DFT results

B1 MgO; r²SCAN+U; net magnetic moment: 0.00 μB per atom
SrAl2S4 (No. 66); HSEsol; net magnetic moment: 0.00 μB per atom
LiBeSnPN4 (No. 7); r2SCAN; net magnetic moment: 0.00 μB per atom
Fe7Ga3 (C2/m); r2SCAN; net magnetic moment: 1.77 μB per atom
Zn15Al (No. 187); r²SCAN+rVV10; net magnetic moment: 0.00 μB per atom
CsPd2Pt4Si4 (No. 139); r2SCAN; net magnetic moment: 0.00 μB per atom
LiSrGaN2 (No. 12); r2SCAN; net magnetic moment: 0.00 μB per atom
Al2SiB2 (P63mc); r2SCAN; net magnetic moment: 0.00 μB per atom